Crystal	Case	Functional	Remark	Result
β-Si3N4(0001) terminated with 6.0 NH2/nm² and 6.0 NH/nm²	etch step (*N)2SiF2 + H2(g) → (*N)SiHF2 + *NH (H2 breaking the Si-N back bond; once the site has reacted with 1 HF; the site also has a dative bond to *NH2), in-plane supercell area: 1.50 nm2	rev-vdW-DF2//r²SCAN+rVV10	r2SCAN+rVV10 missed its lab check on barriers	activation barrier (from the adsorbed state) 1.70 eV; transition-state energy (relative to the separated reactants) 1.61 eV
(2×1) Si(100) with one fluorine atom chemisorbed on each atom of the surface dimers	etch step (*Si)2(*SiF)CF + HF(g) → (*Si)(*SiF)CHF + *SiF (HF breaking the C-Si back bond; C in place of the reacting Si atom), lateral cell size: 1.18 nm²	HSE06-D3(BJ)//r²SCAN+rVV10 with a ωB97M-V cluster correction	r2SCAN+rVV10 missed its lab check on barriers	activation barrier (from the adsorbed state) 1.95 eV; transition-state energy (relative to the separated reactants) 1.60 eV; reverse barrier 2.52 eV
model SiOCH: methylated a-SiO2, 2.8 Si-CH3 nm⁻², 1.4 OH nm⁻²	reaction RuCpEt(CO)2 → Ru(C5H5)Et(CO)* + CO (RuCpEt(CO)2 = dicarbonyl(cyclopentadienyl)(ethyl)ruthenium), 1.45 nm² periodic slab model	rev-vdW-DF2//r²SCAN+rVV10	r2SCAN+rVV10 missed its lab check on barriers; one patch of a glass that a learned potential made; the slab may have a lower form	activation barrier (from the adsorbed state) 2.09 eV; transition-state energy (relative to the separated reactants) 1.39 eV
Si0.5Ge0.5(100), with OH on each dimer's Si and H on its Ge, on alternate sides of the row	reaction O-H* + SiMe3(NMe2) → O-SiMe3* + HNMe2 (SiMe3(NMe2) = (dimethylamino)trimethylsilane), 1.22 nm² periodic slab model	optB88-vdW//r²SCAN+rVV10	r2SCAN+rVV10 missed its lab check on barriers; one random arrangement of the alloy	activation barrier (from the adsorbed state) 0.46 eV; transition-state energy (relative to the separated reactants) -0.53 eV
a-Ta2O5 with an OH site density of 4.7 sites/nm²	reaction O-H* + MoO2(acac)2 → O-MoO2(acac)* + Hacac (MoO2(acac)2 = bis(acetylacetonato)dioxomolybdenum), 1.27 nm² periodic slab model	r²SCAN+rVV10	this method missed its lab check on barriers; a higher saddle may lie on the way; a lower path may exist; one patch of a glass that a learned potential made; the slab has a lower form	activation barrier (from the adsorbed state) 0.24 eV; transition-state energy (relative to the separated reactants) -1.71 eV
H-saturated 4H-SiC(11-20)	reaction SiH3(g) + H* → SiH4(g) (abstraction by a radical) at a surface Si atom, 1.07 nm² simulation cell	RPBE//r²SCAN+rVV10	r2SCAN+rVV10 missed its lab check on barriers; a barrierless path may exist	activation barrier (from the adsorbed state) 0.14 eV; transition-state energy (relative to the separated reactants) 0.21 eV; reverse barrier (from the adsorbed products) 0.31 eV; overall barrier (largest rise from any state to a later one, desorption included) 0.21 eV
bare MgO(100)	ligand transfer O* + NbF5 → O-NbF4* + F*, which hands F to a top Mg atom (originally bonded to 5 O), 1.41 nm² cell	RPBE//r²SCAN+rVV10	not checked against measurements; a higher saddle may lie on the way; a lower path may exist; the saddle may be that of another motion	activation barrier (from the adsorbed state) 2.21 eV; transition-state energy (relative to the separated reactants) 0.67 eV; reverse barrier 0.09 eV
(2×1) Ge(100) with Cl on every dimer atom, one each	etch step (*Ge)2GeCl2 + H(g) → (*Ge)GeHCl2 + *Ge• (H• breaking the Ge-Ge back bond; once the site has reacted with 1 Cl2), in-plane supercell area: 1.28 nm2	r²SCAN+rVV10	this method missed its lab check on barriers; includes the strain of a crowded layer; no saddle was found; semilocal DFT tends to lower or remove radicals' barriers	activation barrier (from the start of the path) 0.00 eV
monolayer WSe2	etch step F2(g) → 2 F (together on 1 Se) (F2 breaking its F-F bond), 1.51 nm² cell	r²SCAN+rVV10	not checked against measurements; no saddle was found	activation barrier (from the start of the path) 0.00 eV
bare AlN(11-20) surface	reaction In (adatom) + Al (top layer) → In (top layer) + Al (adatom) (an adatom's exchange into the top layer), 1.07 nm² simulation cell	rev-vdW-DF2//r²SCAN+rVV10	not checked against measurements	activation barrier (from an intermediate) 3.20 eV; reverse barrier (from an intermediate) 0.31 eV
adsorbate-free Si(001)-2×1 with one Sn atom on the nearest crystallographically similar top site not bonded to the site	reaction SiH3CH3(g) → SiH2CH3* + H* (dissociative adsorption) at the two atoms of one dimer (bare Si and bare Si), 2.36 nm² simulation cell	rev-vdW-DF2//r²SCAN+rVV10	r2SCAN+rVV10 missed its lab check on barriers	activation barrier (from the adsorbed state) 0.44 eV; transition-state energy (relative to the separated reactants) -0.14 eV; reverse barrier 1.93 eV
Cu2O(100) with 5.6×10¹⁴ cm⁻² bridging OH (copper native oxide model)	reaction MoO2Br2 → MoO2Br* + Br* (with one of the surface's OH pulled off it and onto the Mo), 1.43 nm² periodic slab model	HSE06-D3(BJ)//r²SCAN+rVV10	r2SCAN+rVV10 missed its lab check on barriers; an electron probably moves on adsorption	activation barrier (from the adsorbed state) 0.47 eV
amorphous ZrSiO4	reaction Si-O + H2O → Si-OH + H-O of one molecule with one Si-O bond, mean over 3 typical bonds	rev-vdW-DF2 on r²SCAN+rVV10 geometries	barely checked against measurements; a learned potential made the glass; probably about 0.2 eV too low, to judge by coupled cluster on molecules; the search is unsure in glasses with a metal; at some sites the attacked bond doesn't fully break; includes the molecule's move from another atom, where it may react more easily; at some sites a higher saddle may lie on the way; at some sites the H passes by way of another atom	activation barrier (from the molecule's lowest state beside the bond) 2.04 eV
LaAlO3 (amorphous)	reaction La-O + NH3 → La-NH2 + H-O of one molecule with one La-O bond, at one 2.37 Å bond picked for a low product, with the attacked La bonded to 6 O, and the leaving O to 4 La at angles of 96°, 115° and 138° to the bond	r²SCAN on r²SCAN+rVV10 geometries	barely checked against measurements; a learned potential made the glass; other bonds change too; probably about 0.2 eV too low, to judge by coupled cluster on molecules; the search is unsure in glasses with a metal; includes the molecule's move from another atom, where it may react more easily; the attacked bond doesn't fully break	activation barrier (from the molecule's lowest state beside the bond) 1.79 eV
bare CoSi2(111), ending in a Si-Co-Si trilayer	reaction HfCl4 → HfCl3* + Cl*, 1.10 nm² cell	optB88-vdW//r²SCAN+rVV10	r2SCAN+rVV10 missed its lab check on barriers; a higher saddle may lie on the way; an unconfirmed saddle	activation barrier (from the adsorbed state) -0.06 eV; transition-state energy (relative to the separated reactants) -0.82 eV
HfF4(100)	ligand transfer F* + TiCl4 → Cl* + TiFCl3, which hands Cl to a top Hf atom (originally bonded to 6 F), 1.52 nm² cell	ωB97M-V//r²SCAN+rVV10	r2SCAN+rVV10 missed its lab check on barriers; a higher saddle may lie on the way; a lower path may exist; the saddle may be that of another motion	activation barrier (from the adsorbed state) 0.40 eV; transition-state energy (relative to the separated reactants) -0.63 eV; reverse barrier (from the adsorbed products) 0.08 eV; overall barrier (largest rise from any state to a later one, desorption included) 1.01 eV